r²SCAN predicts that orthorhombic vanadium monoboride (VB) (#62) has a real dielectric function ε_1(633 nm) of 3.2 and a dielectric loss factor ε″ at 633 nm wavelength of 22.